{"compound": "Mg12Ag2AlGa", "space_group": "Cmmm", "method": "PBEsol", "mean Ga–neighbor distance (12 nearest neighbors) [Å]": 2.973}
{"compound": "Ga5InPt10", "space_group": "P2/m", "method": "r2SCAN", "mean Ga–neighbor distance (12 nearest neighbors) [Å]": 2.804, "mean In–neighbor distance (12 nearest neighbors) [Å]": 2.870}